First-principles data

crystal  case  method  remark  In 3d core-level shift (CLS) from the mean In binding energy in the pristine film [eV]
amorphous In-Ga-Zn oxide (In:Ga:Zn = 2:3:1)  In atom (with a share of the trapped electrons; neighbours O at 2.13, 2.16, 2.41 and 2.50 Å; nearest metal In at 2.92 Å; 2.57 Å from the defect) at interstitial H (charge -1; as a hydroxyl; nearest metals Ga at 2.4 Å, Ga at 2.5 Å, In at 2.6 Å, Ga at 2.7 Å and In at 2.9 Å)  HSE06 ΔSCF on r2SCAN geometries  not checked against measurements; a learned potential made the glass; it may ionize in a larger cell; metals trap two of the electrons, and in HSE06 such forms are almost never as stable as charge +1; without the cell's charged background, about 0.2 eV higher per unit of positive charge  -0.68
a-In-Ga-O (cation ratio In:Ga = 2:1)  In atom (with a share of the trapped electrons; neighbours O at 2.05, 2.20, 2.28 and 2.52 Å; nearest metal In at 2.97 Å; 1.61 Å from the defect) at an O vacancy with one H 4.1 Å away (charge -1; as H on metal; the missing O was bonded to 1 In and 2 Ga; the metals nearest to the vacant site are In at 1.6 Å, In at 1.6 Å, In at 2.9 Å, In at 3.2 Å and Ga at 3.5 Å)  r2SCAN ΔSCF  not checked against measurements; a learned potential made the glass; metals trap two of the electrons, and in HSE06 such forms are almost never as stable as charge +1; without the cell's charged background, about 0.2 eV higher per unit of positive charge  -0.24